Calculated properties

Crystal, Space group, System, Method, Theoretical band-gap energy [eV]
ordered Hg0.5Cd0.5S, P3m1, -, r2SCAN meta-GGA, 0.45
La5YIn2N2, I4/mmm, -, HISS, 0.00
LaZnIn2, C2/m, -, SOGGA, 0.00
ordered Mg0.5Hg0.5Se0.75Te0.25, P3m1, "+2% biaxial strain in the (0001) plane, other dimensions held", evGW@r2SCAN, 0.74
MgLa2SnO6, R-3, -, B3LYP, 6.06
BeCdZn2Te4, P-4m2, -, DFT (PBEsol), 1.35
MgMoRh2, P4/mmm, -, WC, 0.00
Rh4As4Te3S, Cm, -, HSE06 hybrid DFT, 0.00
ScNi2Ge2, I4/mmm, on the lattice of ScNi2Si2, DFT (PBEsol), 0.00
Ba2RuRhSi2, P-4m2, -, PBEsol+DMFT, 0.00
Rb2Ba2BiSb, P-4m2, -, PBE0, 1.91
Sr2IrO3, Immm, -, HSE06 hybrid DFT, 0.00
TaV2Pd2, Fmmm, -, HSE06 hybrid DFT, 0.00
MgZn2Te3, C2221, on the lattice of CdZn2Te3, DD-RSH-CAM, 2.75
AuNi5Sn2, I4/mmm, -, PBEsol+DMFT, 0.00
BeZn4Se5, I-4m2, -, HSE06 hybrid DFT, 2.78